tetragonal C1 Ni1 Ru2 Y1 (space group P4/mmm, #123)
functional: DFT-r2SCAN
average volume per atom: 13.6 Å³ per atom